Simulation summary

Q: What does HSE06 with spin–orbit coupling give for CB electrons in CdCsSe3Y in #63?
A: The Seebeck coefficient at 900 K (doping 1e+18 per cm³) is -643 μV/K, the Seebeck coefficient at 900 K (doping 1e+19 per cm³) is -446 μV/K, the Seebeck coefficient at 900 K (doping 1e+20 per cm³) is -256 μV/K and the Seebeck coefficient at 900 K (doping 1e+21 per cm³) is -109 μV/K.

Task: estimate the r2SCAN with spin–orbit coupling result for hole carriers in O6Si2Zr in #15.
Answer: Seebeck coefficient at 900 K (doping 1e+18 per cm³) 833 μV/K, Seebeck coefficient at 900 K (doping 1e+19 per cm³) 635 μV/K, Seebeck coefficient at 900 K (doping 1e+20 per cm³) 436 μV/K and Seebeck coefficient at 900 K (doping 1e+21 per cm³) 238 μV/K

Task: estimate the r2SCAN with spin–orbit coupling result for hole carriers in BCErNi in #129 (remark: The undoped crystal's own electrons and holes change the coefficient by 10 μV/K or more up to 10²¹ per cm³ at 300 K, up to 10²¹ at 600 K and up to 10²¹ at 900 K, and the second set's often at heavier doping and lower temperature too. Those values, of which some even have their sign reversed, hang on the overlap, and on giving electrons and holes the same relaxation time. r2SCAN can close a real gap).
Answer: Seebeck coefficient at 900 K (doping 1e+18 per cm³) -7 μV/K, Seebeck coefficient at 900 K (doping 1e+19 per cm³) -7 μV/K, Seebeck coefficient at 900 K (doping 1e+20 per cm³) -7 μV/K and Seebeck coefficient at 900 K (doping 1e+21 per cm³) -8 μV/K

Q: What does r2SCAN with spin–orbit coupling give for CB electrons in clinopyroxene-type LiO3V (remark: The electrons are so heavy that they may hop rather than move in bands, which the calculation assumes)?
A: The Seebeck coefficient at 900 K (doping 1e+18 per cm³) is -858 μV/K, the Seebeck coefficient at 900 K (doping 1e+19 per cm³) is -660 μV/K, the Seebeck coefficient at 900 K (doping 1e+20 per cm³) is -462 μV/K and the Seebeck coefficient at 900 K (doping 1e+21 per cm³) is -266 μV/K.

Task: estimate the HSE06 with spin–orbit coupling result for hole carriers in chalcopyrite InLiTe2 in #122.
Answer: Seebeck coefficient at 900 K (doping 1e+18 per cm³) 648 μV/K, Seebeck coefficient at 900 K (doping 1e+19 per cm³) 450 μV/K, Seebeck coefficient at 900 K (doping 1e+20 per cm³) 259 μV/K and Seebeck coefficient at 900 K (doping 1e+21 per cm³) 103 μV/K

Task: estimate the HSE06 with spin–orbit coupling result for hole carriers in La4N2S3 in #58.
Answer: Seebeck coefficient at 900 K (doping 1e+18 per cm³) 681 μV/K, Seebeck coefficient at 900 K (doping 1e+19 per cm³) 483 μV/K, Seebeck coefficient at 900 K (doping 1e+20 per cm³) 286 μV/K and Seebeck coefficient at 900 K (doping 1e+21 per cm³) 113 μV/K

Q: What does HSE06 with spin–orbit coupling give for CB electrons in HfPtSi in #62?
A: The Seebeck coefficient at 900 K (doping 1e+18 per cm³) is -19 μV/K, the Seebeck coefficient at 900 K (doping 1e+19 per cm³) is -21 μV/K, the Seebeck coefficient at 900 K (doping 1e+20 per cm³) is -35 μV/K and the Seebeck coefficient at 900 K (doping 1e+21 per cm³) is -62 μV/K.

Task: estimate the HSE06 with spin–orbit coupling result for hole carriers in CdGe2MgP4 in #82.
Answer: Seebeck coefficient at 900 K (doping 1e+18 per cm³) 694 μV/K, Seebeck coefficient at 900 K (doping 1e+19 per cm³) 496 μV/K, Seebeck coefficient at 900 K (doping 1e+20 per cm³) 306 μV/K and Seebeck coefficient at 900 K (doping 1e+21 per cm³) 144 μV/K